Simulation summary

Q: What does DD-PBE0 on HSE06 geometries give for the antimony–aluminum complex (Sb(Sn)–Al(Sn)) in rutile tin(IV) oxide (P4₂/mnm, #136) (charge state +1, total spin 1/2, approximate point group C1)?
A: The total net spin on aluminum atoms is -0.01 electrons, the total net spin on oxygen atoms is 1.02 electrons, the total net spin on antimony atoms is 0.00 electrons and the total net spin on tin atoms is -0.02 electrons.

Q: What does r2SCAN+rVV10//rev-vdW-DF2 give for scission of Al(CH₃O)I₂* into AlI₂* and CH₃O* on Al-terminated ZrAl₃ (110) in the D0₂₃ (ZrAl3-type) structure (remark: the same calculation in rev-vdW-DF2 missed its lab check)?
A: The activation energy from the adsorbed reactant is 0.83 eV and the E_a,app (from the gas-phase reactant) is -2.36 eV.

Q: What does harmonic transition-state theory on r2SCAN+rVV10//rev-vdW-DF2 give for the reaction Ru(acac)* → Ru(CH3C(O)CHC(CH2)O)* + H* on Ru(10-11) (acac: acetylacetonate) (remark: the same calculation in rev-vdW-DF2 missed its lab check on barriers; close to its periodic image, so may depend on the cell's size)?
A: The log10 of the forward rate constant in s⁻¹ at 200 °C is 12.6, the log10 of the forward rate constant in s⁻¹ at 300 °C is 12.7 and the log10 of the forward rate constant in s⁻¹ at 400 °C is 12.7.

Q: What does HSE06-D3(BJ)//r2SCAN+rVV10 with a ωB97M-V cluster correction give for the reaction N-H* + TiCp(NMe2)3 → N-Ti(C5H5)(NMe2)2* + HNMe2 (first ligand exchange) on β-Si3N4(0001) with 6.0 NH2 and 6.0 NH per nm² (1.50 nm² cell) (remark: r2SCAN+rVV10 missed its lab check on barriers)?
A: The activation energy E_a measured from the adsorbed state is 1.60 eV, the transition-state energy relative to the separated reactants is 0.73 eV and the reverse activation barrier E_a,r with respect to the adsorbed products is 0.17 eV.

Task: estimate the r2SCAN molecular dynamics result for the recoil ejection of SiCl from the surface of Si₀.₅Ge₀.₅(100)-(2×1) with one H per dimer atom and 3.3 Cl per nm² substituted for H (T = 0 K, supercell area 1.22 nm², one trajectory following a 8.046 eV outward normal recoil of the whole SiCl species, with its Si atom 1.93 Å deeper than the topmost atom and 3 Si–Ge bonds to the surface).
Answer: rise in potential energy 10.31 fs into the simulation 0.84 eV, rise in potential energy 23.69 fs into the simulation 2.75 eV, rise in potential energy 36.5 fs into the simulation 4.21 eV, rise in potential energy 54.1 fs into the simulation 5.13 eV, rise in potential energy 73.9 fs into the simulation 5.37 eV and rise in potential energy 98.1 fs into the simulation 5.84 eV

Q: What does binary-encounter-Bethe (BEB) theory on Hartree-Fock orbitals with an ωB97M-V threshold give for gaseous CN (name: cyano radical) (remark: not checked against measurements)?
A: The total EI cross section (15 eV) is 0.0876 Å².

Q: What does r²SCAN give for gold substituting for iridium (Au(Ir)) in iridium(IV) oxide (P4₂/mnm, #136) (chemical potentials bounded by the elemental phases or spontaneous vacancy formation, competing compounds not considered) (remark: not checked against measurements)?
A: The heat of solution of bulk gold at the Ir-rich limit is 3.68 eV and the heat of solution of bulk gold at the O-rich limit is 0.83 eV.

Q: What does DD-PBE0 on HSE06 geometries give for gold substituting for aluminum (Au(Al)) in wurtzite aluminium nitride (charge 0, spin 1, about C1 symmetry, nucleus: Al with 4 N at 1.87 to 1.89 Å, 3.22 Å from the atom with the most spin)?
A: The e²qQ/h of ²⁷Al is -2.62 MHz and the Voronoi atomic spin population ρ is 0.004 electrons.

Task: estimate the HSE06 ΔSCF on r2SCAN geometries result for a Zn atom (neighbours O at 2.00, 2.04, 2.10, 2.18 and 2.20 Å; nearest metal In at 3.09 Å) in amorphous In-Ga-Zn oxide (In:Ga:Zn = 4:1:1) (defect-free, quenched sample 6) (remark: not checked against measurements; a learned potential made the glass).
Answer: E_B(Zn 2p) − ⟨E_B(Zn 2p, defect-free film)⟩ -0.20 eV

Q: What does r2SCAN+rVV10 on rev-vdW-DF2 geometries give for an ordered monolayer of the carboxylic acid C12H24O3 (R-COOH → RCOO* + H*, R = 11-hydroxyundecyl, H* on a surface anion) on bare monoclinic ZrO2(-111) (4.51 molecules per nm², 2 per cell) (remark: this kind of calculation missed its lab check; such changes were mostly too negative)?
A: The work function shift ΔΦ on coating (vacuum-level step, excluding band bending) is -1.25 eV.

Task: estimate the HSE result for silver substituting for gallium (Ag(Ga)) in beta-gallium sesquioxide (charge 0, spin 1, on the Ga site with 6 O at a mean 2.00 Å, about Cs symmetry, nucleus: O with 2 Ga at 1.81 to 1.82 Å and 1 Ag at 2.08 Å, 2.08 Å from the atom with the most spin).
Answer: isotropic part of the ¹⁷O hyperfine tensor -46.6 MHz, anisotropic ¹⁷O hyperfine coupling constant b (A∥ = a + 2b) -11.8 MHz, oxygen-17 quadrupole coupling constant (QCC) 7.56 MHz, electric field gradient asymmetry parameter 0.17, Voronoi atomic spin population ρ 0.137 electrons and atomic s spin population ρ_s (PAW sphere) 0.012 electrons

Task: estimate the HSE result for the silicon–boron complex (Si(Hf)–B(Si)) in zircon-type hafnium(IV) silicate (ground-state configuration in each charge state) (remark: not checked against measurements).
Answer: (1-/2-) defect level above the top of the valence band 5.79 eV, d(E_T − E_V)/dp, -1/-2 level 72 meV/GPa and pressure coefficient of the (-1/-2) transition level relative to the conduction band, as depth below the CBM -48 meV/GPa

Task: estimate the r2SCAN+rVV10 result for one HF molecule in vitreous GeSe₂ (single-cell bottleneck, center-to-nearest-atom distance 2.47 Å in the pristine glass, closest approach 2.36 Å between H and Se, evaluated at the transition state) (remark: a learned potential made the glass; what the saddle joins is unconfirmed; the top is approximate, as no saddle converged).
Answer: harmonic vibrational frequency of the guest's highest mode with the glass atoms frozen 3620 cm-1, harmonic wavenumber ν̃ of the 2nd highest guest mode in a rigid glass matrix 510 cm-1, 3rd highest harmonic frequency of the guest (host atoms fixed) 280 cm-1, 4th highest harmonic vibrational wavenumber of the guest in the rigid glass 170 cm-1 and 5th highest harmonic vibrational wavenumber of the guest in the rigid glass 120 cm-1

Q: What does r2SCAN+rVV10//rev-vdW-DF2 give for the reaction CH3CH2CHC* → CH3CHCHC* + H* on Al/Cu-terminated η2-CuAl(001) (axes b < c < a) (remark: the same calculation in rev-vdW-DF2 missed its lab check)?
A: The activation energy from the adsorbed reactant is 1.24 eV.

Task: estimate the HSE06 on r2SCAN+rVV10 geometries result for monoclinic HfO₂, space group P21/c, doped with scandium (6.25% of cation sites) and containing 1.56% compensating oxygen vacancies (polar-phase (111) in-plane lattice, ε_∥ = -2%, this phase in its lowest-energy epitaxial orientation, single quasirandom Hf₃₀Sc₂O₆₃ supercell) (remark: not checked against measurements; the monoclinic phase is strongly distorted).
Answer: ΔE vs. polar Pca21 film -26.1 meV per formula unit

Q: What does r²SCAN give for an O vacancy with added H near the interface of orthorhombic Hf0.5Zr0.5O2(100) on amorphous Al2O3 (0.0 Å into the amorphous Al2O3 from interface 1) (remark: one site in one model; the same calculation in HSE06 missed its lab check)?
A: The ε(+1/-1) − E_VBM (orthorhombic Hf₀.₅Zr₀.₅O₂) is 4.30 eV.

Q: What does rev-vdW-DF2 give for CoCl₂ on Si-terminated CoSi₂(111) with a preadsorbed N(CH₃)₂ density of 3.6 × 10¹⁴ cm⁻² (surface cell area 1.12 nm²)?
A: The smallest bond length between Co of the adsorbate and Si of the surface is 2.28 angstrom, the shortest bond between an Co atom of the adsorbate and an Co atom of the surface is 2.62 angstrom, the smallest bond length between Cl of the adsorbate and Si of the surface is 2.33 angstrom and the r_max(Co–Cl), adsorbate-internal bonds is 2.31 angstrom.

Task: estimate the r2SCAN+rVV10 result for a bilayer of WSiGeN4 (N-Ge-N-W-N-Si-N from the bottom) on WSiGeN4 (N-Si-N-W-N-Ge-N from the bottom) with its upper layer shifted 5/12 of the cell's long diagonal from AbBcBbA AbBcBbA stacking (sites lettered from the bottom, anions in capitals, AbBcBbA BcCaCcB is at 1/3) (remark: not checked against measurements).
Answer: relative energy with respect to AbBcBbA BcCaCcB stacking 8.64 meV per unit cell, van der Waals gap (distance between facing atomic planes) 2.903 angstrom and electrostatic potential difference (vacuum above minus vacuum below) 60.3 mV

Q: What does r2SCAN on HSE06 geometries give for a silicon-site vacancy neighboring vanadium substituting for silicon in 4H-carborundum (4H polytype, charge -2, spin 1/2, on the hexagonal site of Si and the quasi-cubic site of Si, about C1 symmetry, nucleus: Si with 4 C at 1.83 to 1.91 Å, 1.83 Å from the atom with the most spin, the higher in isotropic coupling's size of 2 such) (remark: the ground state is unsure; the isotropic part lacks core polarization)?
A: The isotropic hyperfine constant a(²⁹Si) is 29.1 MHz and the anisotropic ²⁹Si hyperfine constant b (A∥ = a + 2b) is 0.99 MHz.

Task: estimate the r2SCAN ΔSCF on r2SCAN+rVV10 geometries result for a C atom (in C12H29N3Ta; bonded to 3 H and C; one of 7 alike) of the adsorbed product of the step O-H* + Ta(NtBu)(NEt2)3 → O-Ta(NtBu)(NEt2)2* + HNEt2 on amorphous InGaZnO₄ with 6.9 OH groups/nm² (θ = 0.86 nm⁻²) (remark: not checked against measurements; one small patch, and a learned potential made the glass; the surface is metastable, as it has a lower form; the product may have lower forms).
Answer: core-level C 1s binding-energy shift (relative to C bonded to 3 H and C in gaseous Ta(NtBu)(NEt2)3, C-C 1.53 Å) -0.40 eV, initial-state part of the C 1s shift (relative to C bonded to 3 H and C in gaseous Ta(NtBu)(NEt2)3, C-C 1.53 Å) 0.27 eV and final-state (screening) part of the C 1s shift (relative to C bonded to 3 H and C in gaseous Ta(NtBu)(NEt2)3, C-C 1.53 Å) -0.67 eV

Q: What does r2SCAN+rVV10 give for a free-standing (100) film of 6 cation layers cut from polar orthorhombic (Pca21) ZrO2 (polar axis c, 1×2 cell, bare, doped with 2 Sc for Zr and 1 O vacancy per 51 Å² cell, dopants in the outermost cation layer) (remark: not checked against measurements; the doped film is only metastable; the k-mesh can miss a band edge)?
A: The ionization potential (IP) at the face nearest the dopants is 7.31 eV, the ionization energy (IE) on the side opposite the dopants is 7.58 eV, the electron affinity (EA) at the face closest to the dopants is 3.30 eV, the electron affinity (E_vac − E_C), far face is 3.57 eV and the computed E_gap (counting any surface states) is 4.01 eV.

Q: What does HSE06 on r2SCAN geometries give for an H atom (of a hydroxyl; nearest O at 1.000 and 1.68 Å; its O has Ga at 1.96 Å (which has 3 O), Zn at 2.01 Å (5 O), Zn at 2.20 Å (4 O)) at an O vacancy holding two H (charge +2; as one H on metal and a hydroxyl; the missing O was bonded to 2 Ga and 2 Zn; nearest metals Zn at 1.5 Å, Ga at 1.9 Å, Zn at 2.2 Å, Ga at 2.3 Å and Ga at 3.3 Å) in amorphous 1:3:2 indium-gallium-zinc oxide (remark: such values missed their lab check, which had only other elements; a learned potential made the glass)?
A: The ²H quadrupole coupling constant C_Q is 0.196 MHz and the quadrupolar asymmetry parameter η_Q is 0.07.

Task: estimate the r2SCAN+rVV10//rev-vdW-DF2 result for dissociation of adsorbed NiI₂ into NiI* and I* on Al-terminated Ni₂Al₃(101̄1) (remark: this method puts whole depositions too far uphill).
Answer: reaction energy at infinite separation of the adsorbed species 0.02 eV

Q: What does optB88-vdW//rev-vdW-DF2 give for SiH₄(a) → SiH₃(a) + H(a) on Si-terminated t-MoSi₂(112) predosed to a coverage of 8.1 Cl atoms/nm² (surface cell area 1.24 nm²) (remark: the same calculation in rev-vdW-DF2 missed its lab check on clean surfaces' barriers; the surface itself rearranges; the layer has a lower arrangement that the search missed; the layer rearranges into a higher form than its reference, and a lower one may exist; may include a further rebuilding of the surface; a lower path, on which other bonds change too, may exist)?
A: The activation energy from the adsorbed reactant is 1.42 eV.